PbBi2ThSi3O12 (P213); r2SCAN; density 6.67 g/cm³; energy above competing phases 29 meV/atom; cohesive energy 5.82 eV/atom
Hf2Zr5Ti2O9 (P31m); r2SCAN+U; density 7.92 g/cm³; states at Fermi level 0.008 per eV per atom
MgTe3 (P42/mmc); r2SCAN; density 4.51 g/cm³; energy above competing phases 137 meV/atom; cohesive energy 2.53 eV/atom; states at Fermi level 0.04 per eV per atom
Rh2TeO6 (Pnnm); r2SCAN; density 7.32 g/cm³; cohesive energy 4.35 eV/atom